First-principles data

compound	symmetry	system	method	remark	⁹¹Zr Fermi contact term A_iso [MHz]
ordered Hf₀.₅Zr₀.₅O₂	Pc	F(O)–W(Hf) center, polar orthorhombic phase, Hf and Zr in alternate (001) planes, charge -1, spin 1, on the O site with 2 Hf and 1 Zr at a mean 2.11 Å, about C1 symmetry, nucleus: Zr with 7 O at 2.07 to 2.34 Å and 1 W at 2.81 Å, 2.81 Å from the atom with the most spin	DD-PBE0 on HSE06 geometries	hardly checked against measurements for such a metal; the isotropic part is numerically unsure by about 3 MHz; the isotropic part lacks core polarization	-0.47
monoclinic ZrO2	P21/c	F on O's site next to Nb on Zr's site, charge +1, spin 1/2, on the O site with 3 Zr at a mean 2.09 Å, about C1 symmetry, nucleus: Zr with 7 O at 2.05 to 2.26 Å, 3.4 Å from the atom with the most spin	PBEsol on HSE06 geometries	hardly checked against measurements for such a metal; the isotropic part is numerically unsure by about 3 MHz; the isotropic part lacks core polarization	-13.8